{"formula": "cesium mercury bromide CsHgBr3", "sg": "P3_121", "xc": "r²SCAN+rVV10", "bulk modulus [GPa]": 15}
{"formula": "rubidium strontium calcium bromide Rb2SrCaBr6", "sg": "P2_1/c", "xc": "r²SCAN+rVV10", "shortest Ca–Br bond length [Å]": 2.86, "shortest Sr–Br bond length [Å]": 3.00, "shortest Rb–Br bond length [Å]": 3.41}
{"formula": "thallium calcium chloride Tl2Ca3Cl8", "sg": "C2/m", "xc": "r²SCAN+rVV10", "mean Bader atomic volume of thallium [Å³]": 33.0, "mean Bader atomic volume of calcium [Å³]": 13.1, "mean Bader atomic volume of chlorine [Å³]": 35.0}
{"formula": "diopside (calcium magnesium disilicate)", "sg": "C2/c", "xc": "r2SCAN", "C11 [GPa]": 214, "C12 [GPa]": 74.9, "C13 [GPa]": 59.2, "C22 [GPa]": 183, "C23 [GPa]": 63.7, "C33 [GPa]": 281}